Simulation summary

BaTi4O9 (Pmmn), holes / r²SCAN with spin–orbit coupling (remark: The holes are so heavy that they may hop rather than move in bands, which the calculation assumes) / highest power factor over relaxation time (300 K): 14 ×10¹⁰ W/(m K² s) / highest power factor over relaxation time (600 K): 21 ×10¹⁰ W/(m K² s) / highest power factor over relaxation time (900 K): 23 ×10¹⁰ W/(m K² s)
half-Heusler TiPtGe (F-43m), electrons / r²SCAN with spin–orbit coupling (remark: The undoped crystal's own electrons and holes change the coefficient by 10 μV/K or more up to 10¹⁹ per cm³ at 900 K, and the second set's often at heavier doping and lower temperature too. Those values hang on the gap, and on giving electrons and holes the same relaxation time) / highest power factor over relaxation time (300 K): 11 ×10¹⁰ W/(m K² s) / highest power factor over relaxation time (600 K): 43 ×10¹⁰ W/(m K² s) / highest power factor over relaxation time (900 K): 74 ×10¹⁰ W/(m K² s)